* cubic CuPo (F-43m, no. 216): r2SCAN+SOC volume per atom 28 Å3/atom